DFT results

[r2SCAN+U and HSE06] Pb3FeF9·H2O (P-1): strongest infrared line = 3494 cm-1, strongest infrared line's intensity = 969 km/mol, total infrared intensity = 7068 km/mol, highest polar longitudinal frequency = 3612 cm-1
[r²SCAN] LiPS4Zn (I-4): strongest infrared line = 548 cm-1, strongest infrared line's intensity = 968 km/mol, total infrared intensity = 2521 km/mol, highest polar longitudinal frequency = 585 cm-1